AlN(0001) with 3/4 ML of F (1 ML = one per top-layer Al atom), surface F atom (bonded to Al; 0.1 Å below the adsorbate-free surface's top heavy atom; one of 6 alike) beside intact adsorbed acetylacetone (enol), coverage 1.00 per nm² by r2SCAN on r2SCAN+rVV10 geometries (remark: the slab has an unscreened polarization field; a bond of the surface opens) → Bader charge of F (ground state) -0.86 e, Bader charge of F (with the core hole, counting its charge) -0.01 e, range of the initial-state F 1s shifts over the like atoms (highest less lowest) 0.34 eV
a-In–Ga–Zn–O with cation ratio In:Ga:Zn = 4:2:3, O atom (neighbours Zn at 2.05 Å (which has 4 O), Zn at 2.10 Å (4 O), In at 2.13 Å (3 O), In at 2.16 Å (5 O); 3.5 Å from the defect) at an O vacancy holding one H (charge 0; as H on metal; the missing O was bonded to 3 In and 1 Zn; nearest metals In at 1.9 Å, In at 2.4 Å, Zn at 2.5 Å, In at 2.6 Å and Zn at 3.6 Å) by r2SCAN (remark: not checked against measurements; a learned potential made the glass; it may ionize in a larger cell; this form is never the stable one in HSE06) → isotropic ¹⁷O hyperfine coupling -56.3 MHz, principal ¹⁷O hyperfine value (smallest in size) -45.2 MHz, principal ¹⁷O hyperfine value (middle in size) -45.7 MHz, principal ¹⁷O hyperfine value (largest in size) -78.0 MHz
wurtzite GaN in P63mc, Cd on Ga's site next to interstitial Li, charge +1, spin 1/2, about Cs symmetry by HSE06 → net spin on all the Cd atoms 0.04 electrons, net spin on all the Ga atoms -0.04 electrons, net spin on all the Li atoms 0.00 electrons, net spin on all the N atoms 1.00 electrons
first transition state in the aqueous cleavage of the Si-N bond of Si(NH2)(OH)2-NHSiH3 (a cluster model of silicon nitride) by HO2⁻ (keeping its O-O bond), 3 further explicit waters, etchant at 1 mol/L, associative path; at this point: Si-O forms by ωB97M-V/SMD//B3LYP-D4 → Si-N Wiberg bond order (bond to the leaving group) 0.73, intrinsic atomic orbital charge on the central Si 1.81 e, intrinsic atomic orbital charge on the leaving N -1.19 e, Si-O Wiberg bond order (forming bond) 0.16
H interstitial in amorphous In-W-O (In:W = 5:1), 165-atom sample no. 5, Fermi level at the conduction band minimum, against ½H2 by HISS (remark: a learned potential made the glass; the activation energy is too high, to judge by measurements on In-Ga-Zn oxides) → lowest formation energy plus long-range migration barrier (charge +1) 0.69 eV
a Si vacancy with added H near the interface of Si4O5N2 on Si(001), 1.0 Å into the Si from interface 1 by r2SCAN (remark: one site in one model; the passivant doesn't stay bonded at the defect; the defect moves or rebonds away from this site; the same calculation in HSE06 missed its lab check) → transition level above valence band of Si (+1/0) 0.51 eV
H loss from SiH3Cl* to give SiH2Cl* and H* on the Si-terminated (110) facet of Mo3Si already carrying 7.4 Br adatoms per nm², 1.35 nm² cell by harmonic transition-state theory on rev-vdW-DF2 (remark: this method missed its lab check on clean surfaces' barriers; the layer rearranges into a higher form than its reference, and a lower one may exist) → log10 of the forward rate constant in s⁻¹ (200 °C) 2.6, log10 of the forward rate constant in s⁻¹ (300 °C) 4.0, log10 of the forward rate constant in s⁻¹ (400 °C) 5.1, log10 of the backward rate constant in s⁻¹ (300 °C, per site at unit coverages) 9.6, log10 of the reaction probability per collision from the gas (300 °C, if the layer doesn't block it) -8.8
PH3 on fluorinated α-Al2O3(1-102) (8.2 terminal and 8.2 bridging F per nm²), coverage 0.82 per nm², intact by RPBE-D3//r2SCAN+rVV10 (remark: not checked against measurements; the surface is metastable, as it has a lower form; a bond of the surface opens) → adsorption energy (negative if bound) -0.52 eV